DFT results

crystal & case & theory & remark & result \\
\hline
reaction Sc(Me-amd)Cp2* + H* → ScCp2* + HMe-amd* on Al/Sc-terminated Al3Sc(111) & HMe-amd: N,N'-dimethylacetamidine, Me-amd: N,N'-dimethylacetamidinate & r2SCAN+rVV10//rev-vdW-DF2 & the same calculation in rev-vdW-DF2 missed its lab check; only an estimate, as no saddle converged & activation energy E$_{a}$ (reference: reactants adsorbed separately) 2.68 eV \\
Mn segregated to the Σ11 (113)[1$\bar{1}$0] symmetric tilt GB in face-centred cubic Rh & 1.19 solute atoms per nm² & DFT-PBEsol & the same calculation in r2SCAN missed its lab check & segregation energy at the most stable site, relative to the most stable site in bulk Rh (negative = bound) -0.05 eV \\
the gas-phase dissociative ionization e⁻ + PdF3 → PdF2 + F⁺ + 2 e⁻ & - & B2GP-PLYP-D3(BJ)//ωB97X-D3(BJ) & not checked against measurements; a ground state's spin is unsure & thermochemical threshold at 0 K 19.22 eV \\
gas-phase reaction HfCpCl3 + Si(CH3)(OSiH3)3 → Hf(CH3)Cl3 + Si(OSiH3)3(cyclo[CHCHCHCHCH]) & second reactant: a molecular model of a methyl; surface modeled: a low-k organosilicate & ωB97M-V//ωB97X-D3(BJ) & another of the model's groups binds in the highest saddle, which may lie too low & ratio of the Eckart tunneling-corrected to the uncorrected rate constant for the highest TS at 100 °C 1; ratio of the Eckart tunneling-corrected to the uncorrected rate constant for the highest TS at 200 °C 1; ratio of the Eckart tunneling-corrected to the uncorrected rate constant for the highest TS at 300 °C 1; ratio of the Eckart tunneling-corrected to the uncorrected rate constant for the highest TS at 400 °C 1 \\
rutile-structured TiO$_{2}$ with 2 lanthanum substituted for titanium and 1 missing oxygen atom per 8 formula units & lowest arrangement found, (101) film clamped to the lattice of MoO2, space group P1, the ideal rutile cell's axes & DFT-PBEsol & the same calculation in r2SCAN+rVV10 missed its lab check; the rutile cell is probably only metastable; the rutile cell is partly reconstructed; for one orientation of the dopants; r2SCAN+rVV10 missed a lab check of how strain shifts anatase's soft mode; undoped rutile TiO2 comes out much too soft & soft-mode frequency (E ∥ a) 154 cm⁻¹; polar soft-mode frequency ω$_{SM}$ along b 212 cm⁻¹; frequency of the soft mode polarized along c 100 cm⁻¹; fraction of the a-axis ionic permittivity due to the soft mode 0.16; soft-mode share of the b-axis lattice permittivity 0.10; c-axis soft-mode contribution normalized to the c-axis ionic dielectric constant 0.13 \\
electron-induced dipolar dissociation of gaseous CrOF$_{3}$ into F⁻ and CrOF$_{2}$⁺ & - & r2SCAN-D4//ωB97X-D3(BJ) & not checked against measurements; the double hybrid and the other functionals disagree & thermochemical threshold at 0 K 11.55 eV \\
S–Ba pair (neutral atoms, isolated) & lowest electronic state found, head-on collision, by centre-of-mass energy & scalar-relativistic Hartree-Fock & not checked against measurements & closest-approach distance at 1000 eV 0.587 Å; closest-approach distance at 3000 eV 0.3949 Å \\
HfCp2Cl2 adsorbed on α-cristobalite SiO2(101) with 4.9 single silanols per nm² & coverage 0.61 per nm², intact & r2SCAN+rVV10 & this method missed its lab check & E$_{ads}$ (negative for stable adsorption) -0.91 eV \\
polar Pca2_1 Hf$_{0.5}$Zr$_{0.5}$O$_{2}$(001) slab between the (110) faces of two tungsten electrodes shorted together & 8 cation planes thick, ordered alloy, bcc W strained to fit the film, abrupt single-domain model, polarization counted from cubic fluorite, with Nb in place of all the outermost cations and 1/2 O added for each outermost cation at its top interface, polarized away from the top interface & r2SCAN+rVV10 & not checked against measurements & top-interface n-type SBH change from its stoichiometric value 0.08 eV \\
Zr on W's site in free-standing monolayer 2H-WSe2 & - & DFT-HSE06 & not checked against measurements & E$_{form}$ (neutral, hcp Zr and bcc W references) -0.98 eV \\
amorphous Si3N4 with 4.3 NH2 and 4.3 NH per nm² & reaction N-H* + SiCl4 → N-SiCl3* + HCl, 1.16 nm² cell, gas at 10 Pa & transition-state theory on r2SCAN+rVV10 & this method missed its lab check on sticking probabilities; its edge-sharing tetrahedra may be unusually reactive; one patch of a glass that a learned potential made; the slab has a lower form & log10 of the reactive sticking coefficient at 250 °C -1.3 \\
substitutional Mg on an In site near the amorphous HfO$_{2}$/amorphous In$_{3}$GaZn$_{2}$O$_{8}$ interface & 3.2 Å into the amorphous In3GaZn2O8 from interface 1 & DFT-HSE06 & one site in one model; a metastable level; the glass itself may hold the carrier; this method missed its lab check & trap energy E$_{T}$ − E$_{V}$ for the +1/0 transition, with respect to the a-In$_{3}$GaZn$_{2}$O$_{8}$ valence band 1.48 eV; trap energy E$_{T}$ − E$_{V}$ for the 0/-1 transition, with respect to the a-In$_{3}$GaZn$_{2}$O$_{8}$ valence band 0.71 eV \\
amorphous InGaZnO$_{4}$ quenched at 3 K/ps & H atom (neighbours In at 1.77 Å (which has 5 O); nearest O at 2.44 and 2.62 Å) at an O vacancy holding one H (charge 0; as H on metal; the missing O was bonded to 1 In, 1 Ga and 2 Zn; nearest metals Ga at 1.8 Å, Zn at 2.1 Å, In at 2.4 Å, Zn at 2.5 Å and Ga at 3.5 Å) & HSE06 on r2SCAN geometries & a learned potential made the glass; it may ionize in a larger cell; this form is never the stable one in HSE06 & l = 0 component of the spin population in the atom's PAW augmentation sphere 0.015 electrons \\
clean (110) surface of tungsten & MoOCl4 adsorbed on a full inhibitor layer of aniline (bound by aniline → C6H6N* + ½ H2; 2.0 per nm²), less one molecule per cell,, 1.48 nm² cell & transition-state theory on rev-vdW-DF2//r2SCAN+rVV10 & not checked against measurements; with estimated vibrations & Arrhenius activation energy of molecular desorption at 400 °C 6.05 eV; lg(k$_{des}$/s⁻¹), molecular desorption, T = 250 °C -40.4; lg(k$_{des}$/s⁻¹), molecular desorption, T = 400 °C -27.3; lg(k$_{des}$/s⁻¹), molecular desorption, T = 550 °C -19.1 \\
amorphous In-Ga-Zn oxide (In:Ga:Zn = 3:1:2) & Zn atom (bonded to 5 O; 3.75 Å from the defect) at interstitial H (charge -1; as a hydroxyl; nearest metals In at 2.4 Å, In at 2.5 Å, Ga at 2.6 Å, Zn at 2.7 Å and Zn at 2.8 Å) & LAK on r2SCAN geometries & such values missed their lab check; a learned potential made the glass; metals trap two of the electrons, and in HSE06 such forms are almost never as stable as charge +1; the sign means little, as η is near 1 & ⁶⁷Zn C_Q 6.5 MHz \\
In-Ga-Zn oxide (amorphous, 1:4:1 metal atomic ratio) & O atom (neighbours Ga at 1.93 Å (which has 4 O), Zn at 1.97 Å (4 O), In at 2.24 Å (5 O), In at 2.25 Å (4 O); 2.79 Å from the defect) at an O vacancy (charge 0; the missing O was bonded to 1 In and 2 Ga; nearest metals In at 1.1 Å, Ga at 1.5 Å, Ga at 3.2 Å, Ga at 3.3 Å and Ga at 3.4 Å) & HSE06 ΔSCF on r2SCAN geometries & not checked against measurements; a learned potential made the glass; includes a lasting rearrangement of the glass & O 1s core-level binding energy shift relative to the O average in the defect-free film 0.20 eV \\
Ru(0001), with a quarter layer of O in hcp hollows (2×2) & Mo atom (in C6H6Mo; bonded to 6 C, and to O and 3 Ru of the surface) of reacted Mo(C6H6)2 (split into C6H6Mo (on O and Ru) and C6H6 (with no bond to the surface)), coverage 0.99 per nm² & RPBE ΔSCF on r2SCAN+rVV10 geometries & its lab check passed, but had no case like this; its calibration, in a metal, may not carry over; other products may be lower; less sure for a transition metal in a compound & Fermi-referenced Mo 3d5/2 XPS binding energy calibrated to a single measured peak 228.00 eV \\
freestanding Hf$_{0.5}$Zr$_{0.5}$O$_{2}$ membrane with (010) faces and 6 cation layers, derived from the monoclinic P21/c polymorph & Hf and Zr in alternate planes, with 2 × (O replaced by NH) on each face per 27 Å² cell & HSE06 on r2SCAN+rVV10 geometries & not checked against measurements; sensitive to the arrangement of H & abs. face-to-face vacuum-level offset 0.01 eV; change in ionization potential relative to the bare film (from the bulk VBM, averaged over both surfaces) -2.43 eV \\
Ti adatom on free-standing 1L 1H-WS$_{2}$ with a V_W + 3V_S defect complex of adjacent sites, cut from the upper face & - & rev-vdW-DF2 on r2SCAN+rVV10 geometries & not checked against measurements; leaving the opening costs more & penetration barrier from above, relative to the landing site 0.00 eV; penetration barrier from below, relative to the landing site 0.00 eV; barrier to cross the sheet from its most stable binding site 0.01 eV \\
rutile-type TiO$_{2}$ & (111) film strained 25% of the way to the lattice of IrO2, space group C2/m & DFT (LDA) & not checked against measurements & strain energy referenced to the fully relaxed, stress-free cell 2.2 meV per formula unit; in-plane stress (σ$_{xx}$ + σ$_{yy}$)/2 (tensile positive) -0.4 GPa; imposed in-plane lattice strain via the basal cell edge (+ = tensile) -0.61 %; film in-plane strain set through cell parameter c (positive in tension) 1.89 % \\
SiH$_{3}$OC(CH$_{3}$)(CHC(CH$_{3}$)(O))(ads) → SiH$_{2}$OC(CH$_{3}$)(CHC(CH$_{3}$)(O))(ads) + H(ads) on Ni(111) & - & harmonic transition-state theory on optB88-vdW//rev-vdW-DF2 & the same calculation in rev-vdW-DF2 missed its lab check on barriers; it probably has a faster way to split; no saddle was found on the path; further bonds break past the saddle & common logarithm of the rate constant of the back reaction in s⁻¹ per site, at 300 °C and unit coverages -3.1; log₁₀ of the surface reaction probability per collision from the gas phase at 300 °C 0.0 \\
In-Ga-Zn oxide (amorphous, 1:2:1 metal atomic ratio) & O atom (bonded to 2 In and 1 Ga; 3.67 Å from the defect) at an O vacancy (charge +2; the missing O was bonded to 1 In and 2 Ga; nearest metals Ga at 2.1 Å, In at 2.4 Å, Ga at 2.5 Å, Ga at 3.2 Å and Ga at 3.4 Å) & DFT-r2SCAN & not checked against measurements; a learned potential made the glass; without the cell's charged background, about 0.2 eV higher per unit of positive charge; with the core hole its sign may differ & initial-state chemical shift of the O 1s binding energy from its mean in the defect-free film -0.24 eV; ΔE$_{B}$(O 1s, initial state) with respect to the same site in the defect-free cell 0.07 eV \\
amorphous In$_{2}$O$_{3}$ (a-In$_{2}$O$_{3}$) & In atom (bonded to 5 O; 3.61 Å from the defect) at an O vacancy (charge +2; the missing O was bonded to 4 In; nearest metals In at 2.3 Å, In at 2.5 Å, In at 2.5 Å, In at 2.6 Å and In at 3.1 Å) & DFT-r2SCAN & not checked against measurements; a learned potential made the glass; without the cell's charged background, about 0.2 eV higher per unit of positive charge; with the core hole its sign may differ & initial-state chemical shift of the In 1s binding energy from its mean in the defect-free film 0.36 eV; ΔE$_{B}$(In 1s, initial state) with respect to the same site in the defect-free cell 0.08 eV \\
amorphous oxide of In and Ga in the atomic ratio 1:2 & In atom (neighbours O at 2.09, 2.11, 2.17 and 2.19 Å; H at 2.03 Å; nearest metal Ga at 2.90 Å; 1.8 Å from the defect) at an O vacancy holding one H (charge 0; as H on metal; the missing O was bonded to 2 In and 1 Ga; nearest metals In at 1.8 Å, Ga at 1.9 Å, In at 2.4 Å, Ga at 3.2 Å and Ga at 3.3 Å) & LAK on r2SCAN geometries & a learned potential made the glass; it may ionize in a larger cell; this form is never the stable one in HSE06 & l = 0 component of the spin population in the atom's PAW augmentation sphere 0.016 electrons; α minus β p-electron population in the atom's PAW sphere 0.023 electrons; spin-up minus spin-down d occupation in the atom's PAW sphere 0.013 electrons \\